First-principles data

We ran r2SCAN+rVV10 on the (100) surface plane of orthorhombic PdSbS [Pca21] and found that its E_vac − E_F is 4.96 eV. When the (001) surface plane of tetragonal La5ON4 [I4/m] is calculated with DFT-PBEsol, the E_vac − E_F is 1.52 eV. We ran DFT-r2SCAN on the (11-22) surface of Hf3Ta2Si3 [P63/mcm] and found that its E_vac − E_F is 3.94 eV. When the (10-10) surface of Hf3GaC2 [P63/mmc] is calculated with DFT-r2SCAN, the E_vac − E_F is 3.64 eV. We ran r2SCAN+rVV10 on the (210) surface plane of cubic perovskite BaNbO3 and found that its E_vac − E_F is 2.19 eV. When the (201) surface plane of orthorhombic LuNiGe [Pnma] (no spin) is calculated with DFT-r2SCAN, the E_vac − E_F is 3.70 eV. When the (10-14) surface of LaNdS2 [R-3m] is calculated with DFT-r2SCAN, the E_vac − E_F is 2.21 eV. When the (114) surface plane of orthorhombic W2ReFeB3 [Cmcm] is calculated with DFT-r2SCAN, the E_vac − E_F is 4.80 eV. We ran DFT-r2SCAN on the (01-11) surface plane of trigonal Ti2Cu2O [P-3m1] and found that its E_vac − E_F is 3.57 eV. We ran DFT-r2SCAN on the (103) surface plane of tetragonal SrZn4 [I4/mmm] and found that its E_vac − E_F is 3.50 eV. We ran DFT-r2SCAN on the (0001) surface plane of hexagonal Zr4Ti3Ge2C6 [P63/mmc] and found that its E_vac − E_F is 5.13 eV. We ran DFT-r2SCAN on the (112) surface plane of orthorhombic RaNi2P4 [Immm] (no spin) and found that its E_vac − E_F is 3.60 eV. We ran r2SCAN+rVV10 on the (100) surface plane of monoclinic LiRh4In5 [C2/m] and found that its E_vac − E_F is 3.77 eV. When the (101) surface of Ti6Ru3ZnAl2 [I4/mmm] is calculated with DFT-r2SCAN, the E_vac − E_F is 3.99 eV. We ran DFT-r2SCAN on the (0001) surface plane of rhombohedral Mo2Au2CO2 [R-3m] and found that its E_vac − E_F is 7.48 eV. We ran r2SCAN+rVV10 on the (130) surface plane of orthorhombic KLa2Te3 [Immm] and found that its E_vac − E_F is 2.76 eV. We ran DFT-r2SCAN on the (0001) surface plane of trigonal Ru2B [P-3m1] and found that its E_vac − E_F is 4.93 eV. When the (131) surface plane of orthorhombic VPtB3 [Cmcm] is calculated with DFT-PBEsol, the E_vac − E_F is 5.04 eV. We ran DFT-r2SCAN on the (0001) surface plane of trigonal PdPt5 [P-3m1] and found that its E_vac − E_F is 5.16 eV. We ran DFT-r2SCAN on the (10-12) surface plane of Mn5Si3-type Zr5Si3 and found that its E_vac − E_F is 3.80 eV. When the (331) surface plane of cubic YNbRu2 [Fm-3m] is calculated with DFT-r2SCAN, the E_vac − E_F is 3.38 eV. When the (001) surface of Pt2GeSi [P21/m] is calculated with DFT-PBEsol, the E_vac − E_F is 4.65 eV. When the (010) surface plane of orthorhombic RhIrO4 [Cmmm] is calculated with DFT-r2SCAN, the E_vac − E_F is 6.21 eV. We ran DFT-PBEsol on the (01-18) surface plane of rhombohedral NaCeZr2N4 [R-3m] and found that its E_vac − E_F is 2.56 eV. When the (10-3) surface plane of monoclinic NaTaTe2 [P21/m] is calculated with r2SCAN+rVV10, the E_vac − E_F is 2.71 eV. When the (011) surface plane of orthorhombic Mo2C [Pnnm] is calculated with DFT-r2SCAN, the E_vac − E_F is 4.17 eV. Experiment gives Mo2C (phase not stated) a work function of 4.74 eV. We ran DFT-r2SCAN on the (100) surface plane of cubic W3Co2SiC [Fd-3m] and found that its E_vac − E_F is 3.98 eV. We ran DFT-r2SCAN on the (111) surface plane of orthorhombic PrRhGe2 [Cmcm] and found that its E_vac − E_F is 3.72 eV. We ran DFT-r2SCAN on the (101) surface plane of tetragonal ZrAg3 [I4/mmm] and found that its E_vac − E_F is 4.39 eV. We ran DFT-r2SCAN on the (112) surface plane of tetragonal TiCoGa4Ge [P4/mmm] (no spin) and found that its E_vac − E_F is 4.52 eV. We ran DFT-r2SCAN on the (10-17) surface plane of rhombohedral Sc2HfN [R-3m] and found that its E_vac − E_F is 3.29 eV. We ran r2SCAN+rVV10 on the (011) surface plane of orthorhombic TiSb2 [Pnnm] and found that its E_vac − E_F is 4.45 eV.